compound & space group & method & result \\
\hline
Li3In3SiTe4Se4 & Pc & the study of doping limits (r2SCAN+rVV10, against HSE06's band edges) & n-type Fermi-level pinning position below the conduction band edge 1.00 eV; p-type Fermi level limit above E_v 0.82 eV; lower of the n-type and p-type doping limits 0.82 eV \\
NaLi5Ga7AlSb2Te12 & No. 1 & the study of doping limits (r2SCAN, against HSE06's band edges) & n-type Fermi-level pinning position below the conduction band edge 0.71 eV; p-type Fermi level limit above E_v 0.62 eV; lower of the n-type and p-type doping limits 0.62 eV \\
beta-Bi2O3 & - & the study of doping limits (r2SCAN, against HSE06's band edges) & n-type Fermi-level pinning position below the conduction band edge 0.03 eV \\
K2Sn2O3 & No. 92 & the study of doping limits (r2SCAN+rVV10, against HSE06's band edges) & n-type Fermi-level pinning position below the conduction band edge 0.03 eV; p-type Fermi level limit above E_v -0.97 eV \\